## CHCO* fragmentation step giving CH* + CO* on an Ru(10-11) slab
harmonic transition-state theory on RPBE//rev-vdW-DF2 results
log10(kf/s⁻¹) at 200 °C: 11.7
log10(kf/s⁻¹) at 300 °C: 12.1
log10(kf/s⁻¹) at 400 °C: 12.3
300 °C reverse rate constant per site at unit coverages, log10(k/s⁻¹): -1.1

## surface reaction Al(C2H5)3Cl(ads) + Ti(CH3)Cl2(ads) → Al(C2H5)2Cl(ads) + Ti(C2H5)(CH3)Cl2(ads) on Al-terminated Al3Ti(110)
harmonic transition-state theory on RPBE//rev-vdW-DF2 results
remark: the saddle is only one stage's, and another may be higher; the barrier may be too low, as DFT didn't follow the whole path; DFT didn't follow the whole path
log10 of the forward rate constant in site⁻¹ s⁻¹ at 200 °C and unit coverages: 2.1
log10 of the forward rate constant in site⁻¹ s⁻¹ at 300 °C and unit coverages: 3.7
log10 of the forward rate constant in site⁻¹ s⁻¹ at 400 °C and unit coverages: 4.9
300 °C reverse rate constant per site at unit coverages, log10(k/s⁻¹): 3.5